Computed values

crystal; symmetry; theory; mean distance from the Cl site to its first shell of neighbours [Å]
NbBiCl8; #12; PBE+D3(BJ); 2.549
Cd2Si2As3Cl3; #8; rev-vdW-DF2; 2.627
Ti2P2As3Cl3; Cm; PBE+D3(BJ); 2.700